Computed values

At the r2SCAN level, a (02-21)-oriented Sn2AuRh surface (P-3m1) shows a surface energy of 1.02 J/m².
According to r2SCAN, a (10-11)-oriented Bi2Ti3 surface (R-3m) has a surface energy of 0.91 J/m².